## As_Ga near the HfO₂/GaAs(110) interface, 7.1 Å into GaAs from interface 2, lower (110) face of GaAs against HfO₂, site bonded to 4 As
HSE06 results
remark: one site in one model; this method missed its lab check
vertical charge transition level above the GaAs VBM (charge +1 → 0): 0.91 eV
lattice relaxation energy following the vertical +1 → 0 transition: 0.16 eV
vertical charge transition level above the GaAs VBM (charge 0 → +1): 0.59 eV
lattice relaxation energy following the vertical 0 → +1 transition: 0.16 eV
mass-weighted distortion ΔQ (+1/0): 2.0 amu^½ Å

## vacant As site close to the coherent, pseudomorphic Al₀.₂₅Ga₀.₇₅As/GaAs(001) interface, d_int = 7.8 Å in Al₀.₂₅Ga₀.₇₅As (interface #2), 1NN shell: 1 Al, 3 Ga
HSE06 results
remark: one site in one model; one charge is only metastable; this method missed its lab check
vertical charge transition level above the GaAs VBM (charge +2 → +1): 0.38 eV
lattice relaxation energy following the vertical +2 → +1 transition: 0.69 eV
mass-weighted distortion ΔQ (+2/+1): 10.3 amu^½ Å